First-principles data

[r2SCAN] Sr4As2Se [I-42d]: atomic volume = 30.1 Å^3/atom
[r2SCAN] La3Ni2PtAl3 [P-62m]: magnetic moment = 0.00 μ_B/atom
[HSE06] ThHf2O6 [C2/m]: magnetic moment = 0.00 μ_B/atom
[r²SCAN+rVV10] BeCdZn2P8 [C2], (001) surface: ionization energy (IE) calculated with a semilocal XC functional = 4.56 eV, semi-local DFT electron affinity (EA) = 3.22 eV
[r2SCAN] (010) LiPr2TaO6 surface [P21/c]: surface energy γ = 1.15 J/m2
[r2SCAN] CoSbS3 [R-3]: mass per unit volume = 4.27 g/cm^3, formation energy ΔE_cp relative to the most competing phases = 91 meV atom⁻¹, cohesive energy of the solid = 3.55 eV/atom
[HSE06] Gd2S3 [Pnma]: formation energy from the elements = -2.28 eV/atom
[r²SCAN+U] WMo2O6 [I4/m]: G = 30 GPa, Young's modulus = 81 GPa